Computed values

Crystal & Space group & Case & Method & Remark & Substitution energy [eV] \\
\hline
rhombohedral AlBSb$_{2}$ & R3m, no. 160 & Zn replacing B, 1 in 7 & revTPSS & doubtful: it includes the strain energy of another functional's geometry & -1.69 \\
orthorhombic AuSn & Cmcm, no. 63 & As replacing Sn, under -1.5% of biaxial strain in the (11-20) plane, 1 in 16 & PET-MAD-S 1.6 (machine-learned potential) & - & 0.58 \\
trigonal Cd$_{3}$Hg$_{3}$S$_{5}$Se & P3m1, no. 156 & Al replacing Hg (site 2 of 3), 1 in 9 & SevenNet-0 (machine-learned potential) & - & -2.30 \\
orthorhombic TaNbCN & Pmm2, no. 25 & Pb replacing Nb, 1 in 8 & r2SCAN & doubtful: it includes the strain energy of another functional's geometry & 5.40 \\
SnSiGe2 & P-4m2 & P substituting for Ge, 1 in 16 & r2SCAN+SOC & doubtful: it includes the strain energy of another functional's geometry & 0.44 \\
NaAuTe & P63/mmc & I substituting for Te, 1 in 8 & r2SCAN+rVV10 & doubtful: it includes the strain energy of another functional's geometry & 0.23 \\
monoclinic ZnSiPAs & Cc, no. 9 & Ga replacing Si, 1 in 8 & LDA & - & 0.39 \\
SnSi3Ge4 & Cm & Al substituting for Si (site 1 of 3), 1 in 12 & r2SCAN & - & 0.20 \\
orthorhombic HfTiN & Cmmm, no. 65 & O replacing N (next to 4 Hf and 2 Ti), 1 in 8 & SevenNet-0 (machine-learned potential) & - & -0.81 \\
orthorhombic W$_{2}$MoSi$_{6}$ & Fmmm, no. 69 & Ga replacing Si (next to 1 Mo, 5 Si and 4 W), 1 in 18 & PET-OMAD-S (machine-learned potential) & - & 0.59 \\
monoclinic ordered W$_{0.75}$Mo$_{0.25}$Si$_{2}$ & P2/m, no. 10 & As replacing Si (site 4 of 4), 1 in 16 & PBE & - & 1.29 \\
trigonal GaAl$_{5}$As$_{6}$ & P3m1, no. 156 & In replacing Ga, 1 in 4 & RPBE+D3 & doubtful: it includes the strain energy of another functional's geometry & 0.40 \\
CdZnAs4 & F222 & Te substituting for As, 1 in 16 & rev-vdW-DF2 & doubtful: it includes the strain energy of another functional's geometry & 0.15 \\
hcp cobalt & - & substitutional Mn atom, 1 in 36 & PBEsol & - & 0.60 \\
Föppl-structure lithium peroxide & - & F replacing O, 1 in 16 & PBE & - & -1.87 \\
ZrCl4 & P-1 & Br substituting for Cl (1-fold site), 1 in 24 & rev-vdW-DF2 & doubtful: it relaxed to a cell whose proportions differ from the given one's by over 8% & 0.39 \\
trigonal Ca$_{3}$Hg$_{3}$As$_{2}$P & P3, no. 143 & Si replacing As (next to 6 Ca and 3 Hg), 1 in 6 & MACE-MPA-0 (machine-learned potential) & - & 0.79 \\
orthorhombic Ti$_{2}$PtNiSi$_{2}$ & Pmn2$_{1}$, no. 31 & Ag replacing Pt, 1 in 4 & PBEsol & - & 2.45 \\
SbI3Cl8 & P-1 & O substituting for Cl (site 2 of 4), 1 in 24 & r2SCAN+D3(BJ)-ATM & doubtful: it includes the strain energy of another functional's geometry & 1.08 \\
monoclinic Hf$_{3}$Zr$_{2}$S$_{9}$Se & Cm, no. 8 & As replacing S (site 4 of 9), 1 in 18 & r2SCAN+D3(BJ)-ATM & doubtful: it includes the strain energy of another functional's geometry & 2.95 \\
monoclinic AgAl$_{6}$ & C2/m, no. 12 & Mg replacing Ag, 1 in 4 & PBE & doubtful: it includes the strain energy of another functional's geometry & 0.03 \\
hexagonal ordered W$_{0.25}$Mo$_{0.75}$S$_{2}$ & P-6m2, no. 187 & Br replacing S (site 4 of 4), 1 in 24 & rVV10 & - & 1.77 \\
cubic Laves phase HfFe$_{2}$ & - & Mn replacing Fe, 1 in 16 & SevenNet-l3i5 (machine-learned potential) & - & 0.22 \\
4H-zinc sulphide & - & P replacing S (site 2 of 2), 1 in 16 & PBE+D3(BJ) & doubtful: it includes the strain energy of another functional's geometry & 2.53 \\